DFT results

B2 NiMn [Pm-3m] by DFT (PBEsol) (remark: without LO-TO splitting) => highest phonon wavenumber at q = 0 (without LO–TO splitting) 257 cm^-1